r2SCAN+rVV10 gives a slab model of the orthorhombic Pca21 Hf0.5Zr0.5O2 (111) surface (free-standing, 10 cation layers) (polarization along the c axis, alternating Hf/Zr layers, per 45 Å² surface cell: 4 adsorbed H2O per side, 1 H⁺ moved from the positive to the negative side) (remark: not checked against measurements) an average bond length d_avg in cation layer 7 counted from the face on the positive side of the polarization of 2.140 Å, an average bond length d_avg in cation layer 8 counted from the face on the positive side of the polarization of 2.140 Å, an average bond length d_avg in cation layer 9 counted from the face on the positive side of the polarization of 2.139 Å and an average bond length d_avg in cation layer 10 counted from the face on the positive side of the polarization of 2.141 Å.